Calculated properties

Compound, Space group, System, Theory, Remark, Result
"a-Si3N4 surface (4.3 NH2 nm⁻², 4.3 NH nm⁻²)", -, "band of the antisymmetric N-C stretch of CH3 bonded to N (mixed with the rock of CH3 bonded to N; the higher in wavenumber of 2 such; 3 modes per cell) at the reacting site after the step N-H* + Hf(NMe2)4 → N-Hf(NMe2)3* + HNMe2, cell area 1.2 nm²", r²SCAN+rVV10, "not checked against measurements; one small patch, and a learned potential made the glass; the product may have lower forms", "infrared intensity (per cell, field normal to the surface) 12 km/mol"
4H-SiC, P63mc, "P on Si's site next to S on C's site, in its lowest form at each charge", HSE, the pair may not be bound; not checked against measurements, transition level above the valence band top at a hydrostatic volume change of -1.5% (+3/+2) 1.322 eV; transition level above the valence band top at a hydrostatic volume change of +1.5% (+3/+2) 1.275 eV; transition level above the valence band top at -2% biaxial strain in the (001) plane (+3/+2) 1.288 eV; transition level above the valence band top at +2% biaxial strain in the (001) plane (+3/+2) 1.112 eV; transition level above the valence band top at -1% strain under uniaxial stress along [100] in the most favourable orientation (+3/+2) 1.224 eV; transition level above the valence band top at +1% strain under uniaxial stress along [100] in the most favourable orientation (+3/+2) 1.232 eV
2H-AlN, -, "magnesium–yttrium defect pair (Mg_Al–Y_Al), charge 0, spin 1/2, about Cs symmetry, nucleus: N with 4 Al at 1.85 to 1.91 Å, 2.8 Å from the atom with the most spin, mean of 2 alike", HSE, -, isotropic ¹⁴N hyperfine coupling a 2.42 MHz; axial ¹⁴N hyperfine coupling b (A∥ = a + 2b) 2.63 MHz; quadrupole coupling eQVzz/h of ¹⁴N 0.12 MHz; field-gradient asymmetry η 0.16; net spin on the atom (in its Voronoi cell) 0.044 electrons; net s spin on the atom (in its PAW sphere) 0.002 electrons
monoclinic HfO2(-111) hydroxylated to 2.3 bridged and 2.3 terminal OH groups/nm², -, "Si atom (in H3OSi; bonded to 2 H and O, and to 2 O of the surface) of the adsorbed product of the step O-SiH2(NEt2)* + H2O → O-SiH2(OH)* + HNEt2 (earlier: SiH2(NEt2)2 binds at O-H and loses NEt2 as HNEt2), adsorbate coverage of 0.76 per nm²", PBEsol ΔSCF on r²SCAN+rVV10 geometries, "its lab check passed, but had no case like this; the product may have lower forms", "core-level Si 2p3/2 binding energy (from the vacuum level of the adsorbate-free surface, calibrated to one measured line) 106.50 eV"
the gas-phase dissociation V(O)Et3 → VEt3 + O, -, -, r²SCAN-D4//ωB97X-D3(BJ), not checked against measurements, bond dissociation energy at 0 K 6.95 eV
TiAl3, "I4/mmm, tetragonal", "sulfur at an interstitial site, energetically preferred site, S with 2 Ti and 4 Al neighbors, referenced to S2 gas", RPBE on rescaled r²SCAN geometries, not checked against measurements, solution energy (without zero-point energy) 1.52 eV; solution energy (with zero-point energy from r2SCAN) 1.57 eV
In-Ga-O in the amorphous phase (In:Ga at. ratio 2:1), -, "O atom (bonded to 2 In and 1 Ga; 2.64 Å from the defect) at an O vacancy (charge +2; the missing O was bonded to 2 In and 2 Ga; nearest metals Ga at 2.3 Å, Ga at 2.3 Å, In at 2.4 Å, In at 2.4 Å and In at 3.6 Å)", HSE06 on r²SCAN geometries, such values missed their lab check; a learned potential made the glass, quadrupole coupling C_Q of ¹⁷O 6.18 MHz
"hydroxylated α-cristobalite SiO2(101) (single silanols, 4.9 OH/nm²)", -, "In atom (bonded to 2 C and O, and to O of the surface) of intact adsorbed InMe2(OiPr), adsorbate coverage of 0.61 per nm²", HSE06 ΔSCF on r²SCAN+rVV10 geometries, "not checked against measurements; at best metastable, as a reacted form is lower", core-level In 3d5/2 binding-energy shift (relative to In bonded to O and 2 C in gaseous InMe2(OiPr)) -0.13 eV
cleavage of HCOOH* into COOH* and H* on the (0001) face of ruthenium predosed with 1.9 chd per square nanometre, -, "1.59 nm² cell, chd: 1,3-cyclohexadiene", harmonic transition-state theory on rev-vdW-DF2, this method missed its lab check on clean surfaces' barriers; any barrier to entering the layer is left out, "log10 of the reaction probability per collision from the gas (300 °C, if the layer doesn't block it) -0.1"
neutral 180° domain wall in SnS-type monolayer PbGeSe2 with Ge and Se on top and Pb and Se at the bottom, -, "started on a row with a lower metal, two walls per 6 cells", GGA-PBEsol, "not checked against measurements; the wall may be at a saddle, and functionals differ widely", wall energy (negative if stripes are preferred) 35.00 meV/Å; peak polar displacement between the walls as a share of the uniform layer's 1.02
amorphous In-Ga-Zn-O (In:Ga:Zn = 3:1:1), -, "O atom (bonded to 2 In and 1 Ga at 1.86 to 2.18 Å) (the higher in coupling of 2 such), quenched sample no. 5, free of defects", LAK on r²SCAN geometries, such values missed their lab check; a learned potential made the glass, quadrupole coupling C_Q of ¹⁷O 4.59 MHz
cubic diamond (C), -, "beryllium–magnesium defect pair (Be_C–Mg_C), charge -1, spin 1/2, about Cs symmetry, nucleus: Mg with 1 Be at 1.91 Å and 8 C at 1.94 to 2.57 Å, part of the defect, 2.01 Å from the atom with the most spin", HSE, the isotropic part lacks core polarization, principal ²⁵Mg hyperfine value (smallest in size) 4.09 MHz; principal ²⁵Mg hyperfine value (middle in size) 14.9 MHz; principal ²⁵Mg hyperfine value (largest in size) 15.7 MHz
zinc-blende GaP, -, "oxygen–vacancy defect pair (O_P–V_Ga), net charge 0, S = 1 spin state, roughly trigonal (C_3v)", r²SCAN on HSE06 geometries, such values missed their lab check; not corrected for spin contamination, zero-field splitting D (spin-spin part only) 758 MHz; size of the zero-field splitting E (spin-spin part only) 0.00 MHz
bare MgO(100), -, "ordered monolayer of the amine C4H11N (R-NH2 → RNH2*, R = butyl), 3.25 molecules per nm², 2 per cell", rev-vdW-DF2, this kind of calculation missed its lab check; such changes were mostly too negative, "change in work function on coating (the step in the vacuum level, with no band bending) -1.10 eV"
HfN, Fm-3m, "free-standing 2.25 nm thick (100) film, 10 atomic layers, 300 K, current along [001]", PBEsol + non-self-consistent spin-orbit coupling on rescaled r²SCAN geometries, not checked against measurements, ballistic conductance per width 27.1 G₀/nm; ballistic conductance per cross-sectional area 0.936 ×10¹⁵ S/m²; ratio to the bulk's ballistic conductance per area 0.892; ratio to the bulk's conductivity (at the same constant relaxation time) 0.790
Fe migration in bulk fcc Al, -, -, RPBE, the same calculation in r2SCAN missed its lab check, migration barrier of the pair of substitutional Fe and a vacancy on Al sites 1.27 eV; migration barrier of the Fe interstitial or interstitialcy 1.13 eV
the reaction SiH3Cl* → SiH3* + Cl* on Si-terminated IrSi(011) (axes b < a < c) precovered with 2.5 CH2CHCH2 per nm², -, 1.57 nm² cell, RPBE//rev-vdW-DF2, "the saddle has no imaginary mode on a rigid slab; the layer rearranges into a higher form than its reference, and a lower one may exist; the saddle is mainly another motion than the bond's breaking; further bonds break past the saddle; the reactant is unbound in this method, so this means little", activation barrier from the adsorbed reactant 0.96 eV
reaction Cu(P(CH3)3)(acac)* → Cu(P(CH3)3)* + acac* on Al-terminated θ-CuAl2(001) precovered with 16.4 H per nm², -, "1.83 nm² cell, acac: acetylacetonate", harmonic transition-state theory on optB88-vdW//rev-vdW-DF2, "the same calculation in rev-vdW-DF2 missed its lab check on clean surfaces' barriers; the surface itself rearranges; the layer rearranges into a higher form than its reference, and a lower one may exist; may include a further rebuilding of the surface; may be too fast, as any rise to the separated fragments isn't counted; further bonds break past the saddle", "log10 of the reaction probability per collision from the gas (300 °C, if the layer doesn't block it) 0.0"
monoclinic ZrO2, -, "fluorine–hafnium defect pair (F_O–Hf_Zr), charge 0, spin 1/2, on the O site with 3 Zr at a mean 2.09 Å, about C1 symmetry, nucleus: Zr with 7 O at 2.09 to 2.28 Å, 3.37 Å from the atom with the most spin", r²SCAN on HSE06 geometries, not checked against measurements, quadrupole coupling eQVzz/h of ⁹¹Zr -20.1 MHz
gaseous Nb(SiH3)F4, -, name: tetrafluoro(silyl)niobium, G0W0@ωB97X-D3(BJ)//ωB97X-D3(BJ), not checked against measurements, "binding energy of occupied level 1 (counted from the highest, with levels of like energy grouped) 10.4 eV; binding energy of occupied level 2 (counted from the highest, with levels of like energy grouped) 13.0 eV; binding energy of occupied level 3 (counted from the highest, with levels of like energy grouped) 13.1 eV; binding energy of occupied level 4 (counted from the highest, with levels of like energy grouped) 15.0 eV; binding energy of occupied level 5 (counted from the highest, with levels of like energy grouped) 15.3 eV; binding energy of occupied level 6 (counted from the highest, with levels of like energy grouped) 15.8 eV"
bare β-Ga2O3(010), -, "surface O atom (bonded to Ga, and to Si of the adsorbate; 0.7 Å above the adsorbate-free surface's top heavy atom) beside reacted SiF4 (split into F3Si (on Ga and O) and F (on Ga)), coverage 0.73 per nm²", r²SCAN+rVV10, "the surface is metastable, as it has a lower form; other products may be lower", bond length O-Ga 1.83 Å; bond length O-Si (to the adsorbate) 1.58 Å
wurtzite Ga0.67Sc0.33N(0001) capacitor with B-terminated TiB2(0001) electrodes under short-circuit boundary conditions, -, "t = 8 cation planes, ordered alloy with the scarcer cation in zigzag chains, TiB2 (AlB2 structure) with in-plane lattice set to the film's, uniformly polarized", PBEsol with a finer k-mesh on r²SCAN+rVV10 geometries, the same calculation in r2SCAN+rVV10 missed its lab check; the electrode is strained by up to 5.3%; an electrode reconstructed; an interface reacted; includes any change in the interface's bonding, change in the electron barrier on polarization switching (pointing away from the electrode minus toward it) -0.80 eV
Pd, Fm-3m, "interstitial Ar, another low site, Ar takes a site of Pd and pushes that atom out, Ar next to 13 Pd, host Pd displaced off the lattice sites, 0.06 Å from the nearest ideal Pd site", r²SCAN, "not checked against measurements; run without spin, though r2SCAN would give the crystal moments; the small cell strains the interstitial, raising its energy", "relative energy (above r2SCAN's most stable site, which has Ar next to 13 Pd, host Pd displaced off the lattice sites; without zero-point energy) 0.06 eV"
Mg-substituted wurtzite ZnS (41.7% cation-site substitution), -, "fully relaxed Zn28Mg20S48 supercell, one special quasi-random structure", GGA-PBEsol, not checked against measurements, lattice constant a 3.878 Å; lattice constant c 6.315 Å